Simulation summary

interstitial F at the coincidence interface of B20 CoSi(001) with O-terminated α-quartz SiO2(0001), one solute per 1.54 nm² of interface, lattice-matched at 8:7 surface cells with a 0° twist, mismatch strain of 2.9% and 1.8% taken up by SiO2 by r2SCAN (remark: not checked against measurements; an idealized interface, with no sites tried inside the SiO2; the partner has distorted; may not be fully relaxed; the host has moments that may be an artifact; the interface was relaxed in a higher electronic state) → segregation energy from an interstitial site in bulk CoSi (negative if bound) (most stable site) -6.18 eV
hydroxylated m-HfO2(-111) (2.3 terminal OH and 2.3 μ-OH per nm²), band of the Hf-O stretch of OH bonded to Hf (one mode per cell) at the reacting site before the step O-H* + WF6 → O-WF5* + HF, slab model with a cell area of 1.3 nm² by rev-vdW-DF2 (remark: not checked against measurements; less sure, as it couples to atoms that were held) → infrared intensity (per cell, field normal to the surface) 25 km/mol